DFT results

TiC (Fm-3m), P trapped at a vacancy of Ti, P next to 4 C, host C displaced off the lattice sites | RPBE on rescaled r2SCAN geometries (remark: not checked against measurements; the lowest interstitial has a host atom off its site, which may take a high barrier to reach; in the undisturbed crystal it would dissolve less, bind to vacancies more strongly and perhaps move faster; the lone vacancy reconstructs, with host C displaced off the lattice sites) | ZPE-uncorrected E_bind(P_i–vacancy) with attraction taken as positive 4.62 eV | zero-point-corrected vacancy binding energy E_bind of interstitial P (ZPE from r2SCAN, positive when binding is favorable) 4.61 eV